Task: estimate the DFT (LDA) result for Au3AgIn3Sb2 (C2221) (remark: doubtful: it includes the strain energy of another functional's geometry).
Answer: formation enthalpy -0.10 eV/atom

Task: estimate the DFT-HSE06 result for PbAs2O6 (P-31m, no. 162).
Answer: formation enthalpy -1.33 eV/atom